DFT results

When CuSi2N3 (No. 36) is calculated with r2SCAN, the shear modulus is 102 GPa and the Young's modulus is 247 GPa.
When the sodium lanthanum tin germanide Na3La3Sn2Ge (No. 26) is calculated with r2SCAN, the shear modulus is 28 GPa and the Young's modulus is 69 GPa.
When the titanium nickel boride TiNiB2 (No. 62) is calculated with PBE, the shear modulus is 160 GPa and the Young's modulus is 391 GPa.
We ran r2SCAN on the magnesium titanium niobium nitride Mg2Ti2NbN5 (No. 186) and found that its shear modulus is 175 GPa and its Young's modulus is 421 GPa.